Computed values

compound; case; method; remark; energy change on segregation from the most stable site in bulk RuAl (negative for binding) [eV]
interstitial O at the asymmetric 52.2° grain boundary (3 -4 0)/(2 -11 10) (Σ75) in CsCl-type RuAl; site ranked 16 of 127 from the most stable by a learned potential, 0.75 solute atoms per nm²; GGA-PBEsol; not checked against measurements; -0.97